| Formula | Case | Method | Strain perpendicular to the (110) plane [%] |
|---|---|---|---|
| chalcopyrite silver aluminium selenide | (110) biaxial strain, ε = -3% | GGA-PBE | 2.974 |